Formula	Space group	Case	Theory	Result
YPdAl5	P4/mmm, #123	-	rVV10	N(E) within ~0.2 eV of E_F 0.319 states/eV per atom; G_VRH 57.93 GPa; E_VRH 142.3 GPa; second-order elastic constant C11 183.7 GPa; second-order elastic constant C12 17.80 GPa; second-order elastic constant C13 51.33 GPa
FrLiHgSe2	I-4m2, #119	-	DFT (PBEsol)	atomic volume 28 Å³ per atom
Zr4Pd5In	P4/mmm, #123	-	HISS	N(E) within ~0.2 eV of E_F 0.615 states/eV per atom
HgMgS2	R3m	-	DFT (PBEsol)	density 5.008 g/cm^3; mean NN distance 2.474 Å; cell parameter a 4.097 Å; unit-cell parameter c 19.78 Å; average Mg-site bond length (4 nearest neighbors) 2.460 Å
MoCo2Ti	P4/mmm, #123	at 10 GPa	r2SCAN-L	N(E) within ~0.2 eV of E_F 1.159 states/eV per atom; average band velocity magnitude at E_F 3.483 10⁵ m/s
HfMn2P2	I4/mmm	-	HSEsol	calculated energy band gap 0.0 eV
Ti3FeRh2	P4/mmm, #123	-	r2SCAN meta-GGA	formation energy -0.6 eV atom⁻¹
SrMgAg2In2	P-3m1	+0.5% biaxial strain in the (0001) plane	TM	atomic volume 24 Å³ per atom
Ti6Y2N	P-3m1, #164	at 1.5 GPa	r2SCAN meta-GGA	cell parameter a 6.356 Å; unit-cell parameter c 4.782 Å; density 4.755 g/cm^3; mean NN distance 2.288 Å; minimum first-shell coordination distance d_min of Y 3.088 Å; longest Y–X distance (X = first-shell neighbor) 3.182 Å
Fe5Ni2	C2/m, #12	-	MACE-MPA-0 (machine-learned potential)	G_VRH 63.69 GPa; E_VRH 170.9 GPa; Poisson's ratio (Hill) 0.342; longitudinal wave velocity of the polycrystalline aggregate 5.748 km/s; aggregate shear-wave velocity V_S 2.819 km/s; θ_D from elastic constants 414.7 K
ErCoC	P42/mmc, #131	-0.8% uniaxial strain along [100]	MACE-MPA-0 (machine-learned potential)	atomic volume 15 Å³ per atom
La4PSe3	I4/mmm	+2.25% biaxial strain in the (001) plane	HSE06 hybrid DFT	calculated energy band gap 0.0 eV
ordered Si0.5Ge0.5	P-6m2, #187	-1.5% biaxial strain in the (10-10) plane	GW (G₀W₀@r2SCAN)	calculated E_g^dir 1.314 eV
Ru2RhAgAl6	Amm2, #38	-	DFT (PBEsol)	formation energy -0.6 eV atom⁻¹
wurtzite MgTe	P63mc	+3.6% shear strain between [1-100] and [11-20]	DFT (PBEsol)	electron effective mass m* 0.17 m0
SiC2N4	Pn-3m, #224	+1% biaxial strain in the (001) plane	HSE06+BSE	electron–hole binding energy of the lowest direct excitonic state 2.049 eV; photon energy of the first optically allowed exciton resonance 4.233 eV; refractive index at 589 nm including excitonic effects 1.736